Relaxed structures from a DFT study of cleavage through a sheet of W on Co sites in the (111) plane of CoSi2 (Fm-3m); fluorite-type structure, 2.05 W per nm² or 1 per 4 primitive cells of the plane, neutral cell, cut between atomic planes 1.53 Å apart, with Si outermost on both sides

They can include metastable forms, forms that only their symmetry keeps from distorting, and reference structures, such as a clean host or a free molecule. Many lattices were held, and may come from another functional. Learned potentials proposed many of the starting structures, and made any amorphous part.

A slab (15 Co, 32 Si and 1 W atoms), relaxed in r2SCAN with the first 16 atoms held:
48
Lattice="7.5133 0 0 3.7567 6.5068 0 0 0 23.2" pbc="T T F"
Co 3.757 2.168 10.084
Co 7.514 2.168 10.084
Co 5.635 5.422 10.084
Co 9.392 5.422 10.084
Si 1.879 3.253 10.851
Si 5.635 3.253 10.851
Si 3.757 6.506 10.851
Si 7.514 6.506 10.851
Si 3.757 2.168 12.385
Si 7.514 2.168 12.385
Si 5.635 5.422 12.385
Si 9.392 5.422 12.385
Co 1.879 3.253 13.151
Co 5.635 3.253 13.151
Co 3.757 6.506 13.151
Co 7.514 6.506 13.151
Si 1.879 3.254 6.378
Si 5.636 3.252 6.378
Si 3.757 6.506 6.376
Si 7.512 6.506 6.378
Co 1.88 1.083 7.029
Co 5.635 1.085 7.029
Co 3.756 4.336 7.029
Co 7.514 4.337 7.027
Si 3.757 2.168 7.784
Si 7.514 2.168 7.789
Si 5.635 5.421 7.789
Si 9.391 5.422 7.789
Si 1.878 1.082 9.325
Si 5.637 1.084 9.325
Si 3.756 4.338 9.325
Si 7.514 4.337 9.321
Si 1.891 1.027 13.888
Si 5.678 1.122 13.888
Si 3.702 4.355 13.888
Si 7.514 4.337 13.976
Si 4.027 0.077 15.409
Si 1.811 2.98 15.409
Si 5.433 3.448 15.409
Si 3.757 6.506 15.452
Co 2.052 0.755 16.204
Co 5.833 1.398 16.204
Co 3.386 4.351 16.204
W 7.514 4.337 16.529
Si 3.757 2.168 16.826
Si 7.862 1.924 17.069
Si 5.25 5.242 17.069
Si 9.429 5.845 17.069

A periodic cell of the crystal with a sheet of the guest (Co15WSi32), relaxed in r2SCAN with its height free:
{"group": "R-3m", "cell": {"a": 7.513, "c": 37.362}, "sites": [["Co", "3b", 0, 0, 0.5], ["Co", "6c", 0, 0, 0.2494], ["Co", "9d", 0, 0.5, 0.5], ["Co", "9e", 0, 0.5, 0], ["Co", "18h", 0.0032, 0.5016, 0.2488], ["Si", "6c", 0, 0, 0.0669], ["Si", "6c", 0, 0, 0.1876], ["Si", "6c", 0, 0, 0.3112], ["Si", "6c", 0, 0, 0.4388], ["Si", "18h", 0.0001, 0.5, 0.813], ["Si", "18h", 0.0014, 0.5007, 0.4385], ["Si", "18h", 0.0028, 0.5014, 0.9368], ["Si", "18h", 0.0229, 0.5114, 0.3098], ["W", "3a", 0, 0, 0]]}

A periodic cell of the crystal with a sheet of the guest (15 Co, 32 Si and 1 W atoms), relaxed in r2SCAN with its height free:
48
Lattice="7.5133 0 0 3.7567 6.5068 0 -3.7567 -2.1689 12.3838" pbc="T T T"
Si 1.857 3.361 0.733
Si 3.635 -0.01 0.825
Si 5.649 3.182 0.828
Si 7.253 0.107 1.118
Co 1.708 1.137 1.413
Co 3.758 4.421 1.421
Co 7.474 4.326 1.532
Co 5.408 1.107 1.737
Si 3.576 2.26 2.292
Si 5.62 5.451 2.32
Si 7.395 2.208 2.409
Si 9.312 5.393 2.388
Si 1.83 1.107 3.821
Si 3.756 4.363 3.822
Si 7.494 4.341 3.886
Si 5.622 1.081 3.989
Co 3.711 2.195 4.571
Co 5.632 5.454 4.593
Co 7.5 2.179 4.666
Co 9.399 5.392 4.654
Si 0.004 -0.001 5.413
Si 3.759 0.013 5.389
Si 1.863 3.24 5.448
Si 5.61 3.281 5.391
Si -1.831 -1.145 6.949
Si 1.944 -1.054 6.9
Si -0.003 2.174 6.948
Si 3.777 2.173 6.906
Co 0.04 -0.019 7.711
Co 3.859 0.007 7.686
Co 5.625 3.317 7.696
Co 1.883 3.18 7.768
Si 5.72 1.153 8.441
Si 1.96 0.983 8.478
Si 3.733 4.331 8.488
Si 7.534 4.348 8.495
Si 4.065 0.051 9.937
Si 0.115 -0.051 9.984
Si 1.997 2.938 10.007
Si 5.576 3.415 9.977
Co 5.867 1.316 10.762
Co 2.138 0.739 10.851
Co 3.601 4.3 10.855
W 7.692 4.305 11.128
Si -1.677 -0.742 11.572
Si 0.341 1.884 11.557
Si 3.844 2.127 11.59
Si 1.704 -1.248 11.796
